DFT results

Calculations on Sr2Rh4NiSb3 (C222) with r2SCAN+rVV10 yield a N(E) within ~0.4 eV of E_F of 0.708 states/eV per atom, a near-E_F spin polarization of -14.26 % and a highest spin magnetic moment among all atomic sites of 0.801 μ_B. With PBEsol, we obtain for Sr3Pd6Sn3AsP2 (Fmm2) a N(E) within ~0.4 eV of E_F of 0.448 states/eV per atom and an alloy formation enthalpy from the I4mm parent compounds SrPd2SnP and SrPd2SnAs of -5.082 meV atom⁻¹.